DFT results

| compound | system | method | shortest bond from adsorbate N to surface Rh [Å] | shortest bond from adsorbate O to surface Rh [Å] | N-N bond length within the adsorbate [Å] | N-O bond length within the adsorbate [Å] |
|---|---|---|---|---|---|---|
| N2O adsorbed on Rh(111) precovered with 1.3 hfac per nm² | 1.57 nm² cell, hfac: hexafluoroacetylacetonate | rev-vdW-DF2 | 1.98 | 2.06 | 1.20 | 1.33 |